PBEsol gives Ag substituting for Mg in MgCu3S2Se2 (space group P3m1) (1 in 4) a density of states within about 0.4 eV of the Fermi energy of 0.625 states/eV per atom. rev-vdW-DF2 predicts that neutral hydrogen in an interstitial position in NbTiB2 (space group No. 38) (28-atom cell) (remark: doubtful: the average over energy may be far from the value at the Fermi level itself, and can even change the other way) has a density of states within about 0.4 eV of the Fermi energy of 0.376 states/eV per atom. revPBE gives phosphorus on the nitrogen site (site 3 of 4) in Mo3Ta3N4 (space group No. 99) (25% P) a density of states within about 0.4 eV of the Fermi energy of 0.462 states/eV per atom. PBE gives θ-tantalum mononitride a density of states within about 0.4 eV of the Fermi energy of 0.055 states/eV per atom, a Voigt–Reuss–Hill shear modulus of 240.9 GPa, a Young's modulus E in the Hill approximation of 584.0 GPa, a c11 of 635.5 GPa, a c12 of 200.6 GPa and a c13 of 142.8 GPa. In experiments on TaN (hcp), the Young's modulus is 575.6 GPa. PBE predicts that a neutral As vacancy in CuPt-ordered Ga2AsSb (space group R3m) (28-atom cell) has a density of states within about 0.4 eV of the Fermi energy of 0.231 states/eV per atom. r2SCAN gives a neutral vacant silicon site in CaF2-type cobalt disilicide (24-atom cell) a density of states within about 0.4 eV of the Fermi energy of 0.407 states/eV per atom. PBE+D3 gives a neutral vacant indium site in InAgSTe (space group No. 160) (28-atom cell) a density of states within about 0.4 eV of the Fermi energy of 0.411 states/eV per atom. PBE predicts that ordered BeSiAs1.5P0.5 (space group No. 6) has a density of states within about 0.4 eV of the Fermi energy of 0.077 states/eV per atom. PBE predicts that gallium on the silicon site (10-fold site) in CuPdSi2Ge2 (space group No. 160) (1 in 8) has a density of states within about 0.4 eV of the Fermi energy of 0.344 states/eV per atom. r2SCAN gives CaCu5-type Ni5Y a density of states within about 0.4 eV of the Fermi energy of 0.858 states/eV per atom, a spin polarization near E_F of -50.96 % and a largest local magnetic moment (spin contribution) of 0.509 μB. PBEsol predicts that Co2WVSi2 (space group No. 26) has a density of states within about 0.4 eV of the Fermi energy of 0.682 states/eV per atom. r2SCAN gives oxygen on the nitrogen site (site 2 of 2) in NbZr2CN2 (space group No. 44) (1 in 10) a density of states within about 0.4 eV of the Fermi energy of 0.332 states/eV per atom. PBE predicts that arsenic on the selenium site in ReHfS2Se2 (space group No. 187) (under +2.4% of biaxial strain in the (0001) plane (on the ordered crystal's own axes), 1 in 8) has a density of states within about 0.4 eV of the Fermi energy of 0.442 states/eV per atom. PBEsol predicts that TaNbP2 (space group Pmm2) has a density of states within about 0.4 eV of the Fermi energy of 0.230 states/eV per atom. revTPSS predicts that carbon on the phosphorus site in Ga2NP (space group No. 156) (1 in 9) has a density of states within about 0.4 eV of the Fermi energy of 0.101 states/eV per atom. PBEsol gives lead on the antimony site in cuprostibite (dicopper antimonide) (25% Pb) a density of states within about 0.4 eV of the Fermi energy of 0.301 states/eV per atom.